compound & space group & system & method & remark & maximum zone-center phonon frequency (no LO-TO splitting) [1/cm] \\
\hline
AlGe2Sb & I-42d & -0.8% biaxial strain in the (001) plane & CHGNet 0.3.0 (machine-learned potential) & doubtful: it relaxed to a cell whose proportions differ from the given one's by over 8%; without LO-TO splitting & 331 \\
Ag3Si & Cmmm & - & MACE-MPA-0 (machine-learned potential) & without LO-TO splitting & 175 \\